Simulation summary

Compound, Space group, System, Functional, Result
Al8CuNi6Pt, Pmmm, -, PET-OMat-S (machine-learned potential), lowest optical phonon at the zone centre (negative if imaginary) 73.89 cm⁻¹
Ti2PbCaO6, P4mm, -, DFT (PBEsol), lowest optical phonon at the zone centre (negative if imaginary) 72.36 cm⁻¹; mean electronic relative permittivity 6.419; long-wavelength refractive index (mean over directions) 2.534; birefringence (extraordinary less ordinary index) -0.137
Ga2Sc2YN5, R-3m, -, DFT (PBEsol), lowest optical phonon at the zone centre (negative if imaginary) 76.22 cm⁻¹
AlW6, Fmmm, -, EAM (force field), lowest optical phonon at the zone centre (negative if imaginary) 39.95 cm⁻¹
Zn9ScLu2, P-3m1, -, PET-OMAD-S (machine-learned potential), lowest optical phonon at the zone centre (negative if imaginary) 42.76 cm⁻¹
Fe3Co, P4/mmm, -, DFT (PBEsol), lowest optical phonon at the zone centre (negative if imaginary) 204.9 cm⁻¹
Hf2InY2N5, R-3m, -, SevenNet-l3i5 (machine-learned potential), lowest optical phonon at the zone centre (negative if imaginary) -41.35 cm⁻¹
PbGe3O8, Cmmm, -, DFT (PBEsol), lowest optical phonon at the zone centre (negative if imaginary) 90.53 cm⁻¹
SnGeSe2, Pmc2_1, "-4.5% [100] uniaxial strain, lateral dimensions fixed", rVV10, lowest optical phonon at the zone centre (negative if imaginary) 28.89 cm⁻¹
half-Heusler BiNiLu, F-43m, "(001) in-plane biaxial strain of -1.5%, no out-of-plane cell relaxation", DFT (PBE), lowest optical phonon at the zone centre (negative if imaginary) 125.0 cm⁻¹
rhombohedral β-CuCNS, -, -, DFT (PBEsol), lowest optical phonon at the zone centre (negative if imaginary) 129.3 cm⁻¹; mean electronic relative permittivity 4.995; long-wavelength refractive index (mean over directions) 2.235; birefringence (extraordinary less ordinary index) 0.582
Sn2SrPbO6, Fm-3m, -, DFT (PBE), lowest optical phonon at the zone centre (negative if imaginary) -178.2 cm⁻¹
ScH2Cl, P6/mmm, -, PET-OMAD-S (machine-learned potential), lowest optical phonon at the zone centre (negative if imaginary) 26.32 cm⁻¹
HfNb2TaSi4, Pmm2, -, PET-MAD-S 1.6 (machine-learned potential), lowest optical phonon at the zone centre (negative if imaginary) -59.13 cm⁻¹
Nb3TaO8, Cmmm, -, DFT (PBEsol), lowest optical phonon at the zone centre (negative if imaginary) 102.9 cm⁻¹
MoTi2CN2, Imm2, -, PET-OMAD-S (machine-learned potential), lowest optical phonon at the zone centre (negative if imaginary) 171.7 cm⁻¹
W4SeS7, R3m, biaxially strained by +1% in the (0001) plane, PBE+D3(BJ), lowest optical phonon at the zone centre (negative if imaginary) 123.2 cm⁻¹; mean electronic relative permittivity 12.14
BiScO3 (bismuth scandate), P4mm, pressurized to 5 GPa, DFT (PBEsol), lowest optical phonon at the zone centre (negative if imaginary) -104.4 cm⁻¹; mean electronic relative permittivity 6.331; long-wavelength refractive index (mean over directions) 2.516; birefringence (extraordinary less ordinary index) -0.261
R8 Si, R-3, -2% biaxial strain in the (0001) plane, DFT (PBEsol), lowest optical phonon at the zone centre (negative if imaginary) 102.2 cm⁻¹
Ta2AlScO8, Imm2, -, SevenNet-0 (machine-learned potential), lowest optical phonon at the zone centre (negative if imaginary) 103.4 cm⁻¹
tetragonal SiS2, I-42d, -1.5% uniaxial strain along [100], SevenNet-l3i5 (machine-learned potential), lowest optical phonon at the zone centre (negative if imaginary) 102.9 cm⁻¹
cubic FeNaCs2F6, Fm-3m, -, BLYP, lowest optical phonon at the zone centre (negative if imaginary) 73.19 cm⁻¹
Sc2AlGaSb4, P4/mmm, -, PET-MAD-S 1.6 (machine-learned potential), lowest optical phonon at the zone centre (negative if imaginary) -40.85 cm⁻¹
MoSSe, P63mc, -, PBE+D3(BJ), lowest optical phonon at the zone centre (negative if imaginary) 33.45 cm⁻¹